Simulation summary

Formula, System, Theory, Remark, Result
gaseous TiCl2(StBu), name: (tert-butanethiolato)dichlorotitanium, ωB97M-V//ωB97X-D3(BJ), not checked against measurements, adiabatic ionization energy 7.69 eV
gaseous IrF2Cl, name: chlorodifluoroiridium, r2SCAN-D4//ωB97X-D3(BJ), not checked against measurements; a ground state's spin is unsure, adiabatic ionization energy 10.06 eV; adiabatic electron affinity 2.83 eV; anion vertical detachment energy 3.07 eV